Simulation summary

a-Se-Ge-In (16 at.% Ge and 12 at.% In, balance Se) was studied in r2SCAN+rVV10 (remark: a learned potential made the glass; its conductivities tend to be high), where its Cahill-Pohl minimum thermal conductivity at 300 K equals 0.28 W/(m K), its Cahill-Pohl minimum thermal conductivity at high temperature equals 0.28 W/(m K), its longitudinal speed of sound equals 2.30 km/s and its transverse speed of sound equals 1.26 km/s.